First-principles data

Within DFT-r2SCAN, the (11-20) surface of Zn4S3Te (R3m) (5.9 Å film) is found to have a surface formation energy of 0.41 J m⁻².
The (100) surface of LaAg2Sn2 (I4/mmm) (6.8 Å film) was studied in r2SCAN+SOC, where its surface formation energy equals 1.06 J m⁻².
Within PET-MAD-S 1.6 (machine-learned potential), the (311) surface plane of copper germanide (#221) (t_film = 4.4 Å) is found to have a surface formation energy of 1.18 J m⁻².
The (11-20) surface plane of hexagonal gadolinium oxysulfide (t_film = 3.8 Å) was studied in DFT-r2SCAN, where its surface formation energy equals 1.12 J m⁻².
The (100) surface plane of CaRhSb2 (#129) (t_film = 10.8 Å) was studied in DFT (LDA) (remark: doubtful: it includes the strain energy of another functional's geometry), where its surface formation energy equals 0.90 J m⁻².
Within DFT-r2SCAN, the (110) surface of ScZr2Bi (Cmcm) (8.3 Å film) is found to have a surface formation energy of 1.62 J m⁻².
Within HISS, the (10-10) surface plane of TiNb2Ru3 (#164) (t_film = 7.6 Å) (remark: doubtful: it includes the strain energy of another functional's geometry) is found to have a surface formation energy of 2.72 J m⁻².
Within PET-OMat-S (machine-learned potential), the (100) surface plane of SrAuZn3 (#107) (t_film = 8.5 Å) is found to have a surface formation energy of 0.67 J m⁻².
Within HISS, the (110) surface plane of Ba3LaAg4 (#123) (t_film = 13.9 Å) (remark: doubtful: it includes the strain energy of another functional's geometry) is found to have a surface formation energy of 0.47 J m⁻².
Within PET-MAD-S 1.6 (machine-learned potential), the (110) surface plane of Ca5AuZn4 (#123) (t_film = 10.2 Å) is found to have a surface formation energy of 0.73 J m⁻².
Within HISS, the (100) surface plane of SrSnS2 (#31) (t_film = 4.1 Å) (remark: doubtful: it includes the strain energy of another functional's geometry) is found to have a surface formation energy of 0.39 J m⁻².
The (100) surface plane of Mg2Cd3STe4 (#44) (t_film = 4.5 Å) was studied in DFT-PBEsol, where its surface formation energy equals 0.27 J m⁻².
The (110) surface plane of Ti2NbSn (#40) (t_film = 8.5 Å) was studied in PET-OMat-S (machine-learned potential), where its surface formation energy equals 1.60 J m⁻².
The (010) surface plane of VNiGe (#62) (t_film = 5.4 Å) was studied in PET-OMat-S (machine-learned potential), where its surface formation energy equals 2.13 J m⁻².
The (11-20) surface plane of BaIrPtO6 (#149) (t_film = 10.6 Å) was studied in optB88-vdW (remark: doubtful: it includes the strain energy of another functional's geometry), where its surface formation energy equals 1.23 J m⁻².
The (100) surface plane of Sc2Ti2Sn2O (#139) (t_film = 10.3 Å) was studied in HISS (remark: doubtful: it includes the strain energy of another functional's geometry), where its surface formation energy equals 1.38 J m⁻².
Within vdW-DF3-opt1, the (11-20) surface plane of Zr2GaC (#160) (t_film = 9.9 Å) (remark: doubtful: it includes the strain energy of another functional's geometry) is found to have a surface formation energy of 2.04 J m⁻².
The (001) surface plane of Pd8CuGe2 (#71) (t_film = 17.2 Å) was studied in DFT-HSE06 (remark: doubtful: it includes the strain energy of another functional's geometry), where its surface formation energy equals 1.40 J m⁻².
Within DFT-HSE06, the (010) surface of Tl2HgSe2 (Pbam) (17.1 Å film) is found to have a surface formation energy of 0.17 J m⁻².
Within mBEEF, the (110) surface plane of MgPtPdAl (#216) (t_film = 4.4 Å) (remark: doubtful: it includes the strain energy of another functional's geometry) is found to have a surface formation energy of 1.27 J m⁻².
The (110) surface plane of Pd2Au8Ag (#12) (t_film = 7.8 Å) was studied in DFT-r2SCAN, where its surface formation energy equals 1.26 J m⁻².
Within DFT-PBEsol, the (110) surface plane of Fe5Pt4Pd (#10) (t_film = 4.6 Å) is found to have a surface formation energy of 2.17 J m⁻².
Within vdW-DF-cx, the (001) surface plane of SrHN (#62) (t_film = 11.1 Å) (remark: doubtful: it includes the strain energy of another functional's geometry) is found to have a surface formation energy of 0.54 J m⁻².
Within DFT-HSE06, the (11-20) surface plane of Fe2Co3Pd3 (#156) (t_film = 6.6 Å) (remark: doubtful: it includes the strain energy of another functional's geometry) is found to have a surface formation energy of 1.83 J m⁻².
The (110) surface plane of Cd2SeTe (#122) (t_film = 8.9 Å) was studied in DFT (LDA) (remark: doubtful: it includes the strain energy of another functional's geometry), where its surface formation energy equals 0.37 J m⁻².
Within DFT-r2SCAN, the (110) surface plane of LaYRhCu (#216) (t_film = 12.3 Å) is found to have a surface formation energy of 0.92 J m⁻².
Within vdW-DF-C09, the (100) surface plane of BaZn2InSn (#129) (t_film = 7.0 Å) (remark: doubtful: it includes the strain energy of another functional's geometry) is found to have a surface formation energy of 1.04 J m⁻².
Within PET-OMat-S (machine-learned potential), the (100) surface plane of MgCdS2 (#33) (t_film = 10.6 Å) is found to have a surface formation energy of 0.42 J m⁻².
The (010) surface plane of Ni7Zn3 (#12) (t_film = 7.2 Å) was studied in DFT-PBEsol, where its surface formation energy equals 2.21 J m⁻².
The (110) surface plane of Sr2MgZn (#123) (t_film = 5.5 Å) was studied in rev-vdW-DF2 (remark: doubtful: it includes the strain energy of another functional's geometry), where its surface formation energy equals 0.54 J m⁻².
The (110) surface plane of Mn2Al (#139) (t_film = 9.7 Å) was studied in rMS-RPBEl (remark: doubtful: it includes the strain energy of another functional's geometry), where its surface formation energy equals 2.42 J m⁻².
Within DFT (LDA), the (001) surface plane of TaPt2 (#139) (t_film = 12.6 Å) is found to have a surface formation energy of 2.73 J m⁻².